{"compound": "Hf2Si", "space_group": "I4/mcm", "system": "(100) surface, 9.7 Å film", "method": "DFT (LDA)", "average DOS within approximately ±0.2 eV of the Fermi level [states/eV per atom]": 0.703}
{"compound": "In₈Te₂Se₅S", "space_group": "Pm, monoclinic", "system": "ultrathin sheet, 1 layer", "method": "PBE+D3(BJ)", "average nearest-neighbour interatomic distance [angstrom]": 2.665, "thickness between the outermost atoms [angstrom]": 5.748, "lattice parameter a [angstrom]": 4.090, "cell parameter along the b axis [angstrom]": 14.09}
{"compound": "SnGeSSe", "space_group": "R3m", "method": "r2SCAN+rVV10", "remark": "doubtful", "hole effective mass mh* harmonically averaged over directions [m0]": 0.309}
{"compound": "TaSnS4", "space_group": "P2/m", "system": "neutral S vacancy (next to 2 Sn and 1 Ta), 24-atom cell, from the pure elements", "method": "optB88-vdW", "remark": "doubtful: it includes the strain energy of another functional's geometry", "energy of formation [eV]": 1.06}